Simulation summary

Task: estimate the ωB97X-D3(BJ) result for the gas-phase abstraction Ir(Me-amd)(CO)2 + H → Ir(CH3NC(CH2)NCH3)(CO)2 + H2 (Me-amd: N,N'-dimethylacetamidinate).
Answer: Hirshfeld stockholder charge on the first product's iridium atom 0.07 e, second-product H–H separation for the newly formed bond 0.76 Å and bond order (Mayer) of the H-H bond created in the second product 1.00